Simulation summary

Ir₃Si (I4/mcm), Rh_Ir center (13-fold site), x_Rh = 4.17% by DFT-LDA => density of states N(E) averaged over approximately E_F ± 0.4 eV 0.624 states/eV per atom
Cs₂Ag₂CrTe₄ (C2/m) by GGA-PBEsol => density of states N(E) averaged over approximately E_F ± 0.4 eV 0.398 states/eV per atom, spin polarization near the Fermi level 21.54 %, largest local magnetic moment (spin contribution) 3.093 Bohr magnetons
PtPdAgGa (P4mm), Zn_Pt center, x_Zn = 10% by r2SCAN meta-GGA => density of states N(E) averaged over approximately E_F ± 0.4 eV 0.287 states/eV per atom
ZrMoN₂ (P-6m2), neutral Moᵢ center, 32-atom supercell by r2SCAN meta-GGA => density of states N(E) averaged over approximately E_F ± 0.4 eV 0.430 states/eV per atom
Ti₃Al₇ (P-1) by r2SCAN meta-GGA => density of states N(E) averaged over approximately E_F ± 0.4 eV 0.437 states/eV per atom
Zr₃NbN₃ (Cmcm) by SG4 => density of states N(E) averaged over approximately E_F ± 0.4 eV 0.468 states/eV per atom
CaScPt₂Al (I-4m2), neutral Al_Ca center, 25-atom supercell by r2SCAN+rVV10 => density of states N(E) averaged over approximately E_F ± 0.4 eV 0.499 states/eV per atom
Mg₃RhAg₂ (P4/mmm), Au_Mg center (13-fold site), 1/12 substitution by r2SCAN+rVV10 => density of states N(E) averaged over approximately E_F ± 0.4 eV 0.302 states/eV per atom
CsMnAs (P4/nmm), Sb_Mn center, 1/8 substitution by SOGGA11 (remark: doubtful: the cell's symmetry or starting geometry may have kept it from a lower structure) => density of states N(E) averaged over approximately E_F ± 0.4 eV 0.444 states/eV per atom, spin polarization near the Fermi level -25.49 %, net μ_spin per cell 5.17 Bohr magnetons
Mn₆CN₂ (P-31m), S_N center, 1/6 substitution by r2SCAN meta-GGA => density of states N(E) averaged over approximately E_F ± 0.4 eV 0.541 states/eV per atom, spin polarization near the Fermi level -7.53 %, net μ_spin per cell 46.96 Bohr magnetons, largest local magnetic moment (spin contribution) 2.757 Bohr magnetons
TiVW₄N₆ (Pm), neutral Cᵢ center, 24-atom supercell by r2SCAN+SOC => density of states N(E) averaged over approximately E_F ± 0.4 eV 0.356 states/eV per atom
MgAuIn (F-43m), Cd substituting for In, 1 in 16 by r2SCAN+D3(BJ) (remark: doubtful) => density of states N(E) averaged over approximately E_F ± 0.4 eV 0.409 states/eV per atom
Ra₂SrPtO₆ (Fm-3m), Cs_Ra center, 1/8 substitution by r2SCAN meta-GGA => density of states N(E) averaged over approximately E_F ± 0.4 eV 0.684 states/eV per atom
Zr₆PdIn (Pm-3) by HSE06 hybrid DFT => density of states N(E) averaged over approximately E_F ± 0.4 eV 0.803 states/eV per atom
HfZr₂NbZn₈ (Cm), neutral V_Zn center (site 3 of 4), 36-atom supercell by GGA-PBEsol => density of states N(E) averaged over approximately E_F ± 0.4 eV 0.934 states/eV per atom
LaZnAl₂Si (I4mm), Sr_La center, 1/9 substitution by r2SCAN meta-GGA => density of states N(E) averaged over approximately E_F ± 0.4 eV 0.410 states/eV per atom
LaIrSiN (P4/nmm), C_N center, 1/8 substitution by v2-sregTM => density of states N(E) averaged over approximately E_F ± 0.4 eV 0.317 states/eV per atom
Pd₅HgP (P4/mmm) by MS2 => density of states N(E) averaged over approximately E_F ± 0.4 eV 0.445 states/eV per atom
CdSn₂Te₃ (I4/mmm), Ge_Sn center, 1/10 substitution by GGA-PBEsol => density of states N(E) averaged over approximately E_F ± 0.4 eV 0.224 states/eV per atom
Cr₃As (Pm-3n) by HSE06 hybrid DFT => density of states N(E) averaged over approximately E_F ± 0.4 eV 0.536 states/eV per atom
YPd₄Ga₈ (I4/mmm), Sn_Ga center (14-fold site), x_Sn = 12.5% by MVS => density of states N(E) averaged over approximately E_F ± 0.4 eV 0.305 states/eV per atom
Hf2ZrVN4 (R3m), Sc substituting for Hf (site 2 of 2), 1 in 8 by GGA-PBEsol (remark: doubtful: the cells may differ in a second way, such as a distortion that only some of them made, so their differences needn't come from the stated change) => density of states N(E) averaged over approximately E_F ± 0.4 eV 0.386 states/eV per atom
beta1-Cu3Al (Fm-3m), Pt substituting for Al, 1 in 8 by GGA-PBEsol => density of states N(E) averaged over approximately E_F ± 0.4 eV 0.267 states/eV per atom
SiC (Imm2), neutral C vacancy (site 2 of 3), 30-atom cell by GGA-PBEsol => density of states N(E) averaged over approximately E_F ± 0.4 eV 0.157 states/eV per atom
Zr4O (Pm-3m), S substituting for O, 1 in 7 by GGA-PBEsol => density of states N(E) averaged over approximately E_F ± 0.4 eV 0.824 states/eV per atom
Sr2Bi3 (Pnna), neutral Bi vacancy (10-fold site), 40-atom cell by GGA-PBEsol => density of states N(E) averaged over approximately E_F ± 0.4 eV 0.363 states/eV per atom
Hf₂Ta₃VC₆ (C2/m), neutral Bᵢ center, 36-atom supercell by r2SCAN+rVV10+SOC => density of states N(E) averaged over approximately E_F ± 0.4 eV 0.277 states/eV per atom
La₅Ag₂Zn (I4/mcm), neutral V_Ag center, 32-atom supercell by r2SCAN meta-GGA => density of states N(E) averaged over approximately E_F ± 0.4 eV 1.153 states/eV per atom
InAl5P4Sb2 (P3m1), Sn substituting for Al (site 1 of 5), 1 in 15 by r2SCAN meta-GGA => density of states N(E) averaged over approximately E_F ± 0.4 eV 0.099 states/eV per atom
TaFePt₂ (P4/mmm), Mo_Fe center, 1/8 substitution by GGA-PBEsol => density of states N(E) averaged over approximately E_F ± 0.4 eV 0.624 states/eV per atom, spin polarization near the Fermi level -45.89 %, net μ_spin per cell 9.11 Bohr magnetons, largest local magnetic moment (spin contribution) 1.806 Bohr magnetons
Yb₅Cu₂Cd (I4/mcm), neutral V_Cd center, 32-atom supercell by r2SCAN meta-GGA (remark: doubtful: the average over energy may be far from the value at the Fermi level itself, and can even change the other way) => density of states N(E) averaged over approximately E_F ± 0.4 eV 6.642 states/eV per atom
TaNb₄Cu₄Si₄ (I4/m), Zn_Cu center, 1/8 substitution by HSE06 hybrid DFT => density of states N(E) averaged over approximately E_F ± 0.4 eV 0.233 states/eV per atom